Simulation summary

According to r²SCAN+D3(BJ)-ATM, ordered Hf0.75Zr0.25O2 [P1] (remark: doubtful: it includes the strain energy of another functional's geometry) has an enthalpy of mixing ΔH_mix from the Pca21 end members HfO2 and ZrO2 of 0.108 meV atom⁻¹.